DFT results

## C4H9PO4Se (space group Pc)
DSH results
computed bandgap: 6.96 eV

## Sr3Ga3Ge2TaO14 (space group P321)
HSE06 results
computed bandgap: 5.37 eV

## Ta5WNb2 (space group Imm2)
r2SCAN results
computed bandgap: 0.00 eV

## Co3Ru6Mo (space group P3m1), (10-10) plane strained biaxially by +1%
PBEsol+DMFT results
computed bandgap: 0.00 eV

## NiCuRb2Cl6 (space group P-3m1)
TM results
computed bandgap: 0.00 eV

## silicon sesquitelluride (space group P1)
HSE06 results
computed bandgap: 0.00 eV
observed: Si2Te3 (P-31c): band gap = 2.2 eV

## GeGaBiSe (space group P3m1), on the lattice of GeGaSbSe
r²SCAN+D3(BJ) results
remark: doubtful: the gap is so narrow that the bands may be crossed or inverted
computed bandgap: 0.14 eV

## CdMgS2 (space group P4/mmm)
PBEsol results
remark: doubtful: the gap is so narrow that the bands may be crossed or inverted
computed bandgap: 0.08 eV

## SnIn2ZnP4 (space group Amm2)
HSE06 results
computed bandgap: 0.68 eV

## Al4ZnMgO8 (space group F-43m), external pressure of 8 GPa
N12-SX results
computed bandgap: 7.07 eV

## C15H10O2 (space group P-1), external pressure of 2 GPa
GW (G₀W₀@r²SCAN) results
computed bandgap: 3.22 eV

## Ni4Pt4MnFe (space group P4mm)
PBEsol results
remark: not the ground state
computed bandgap: 0.00 eV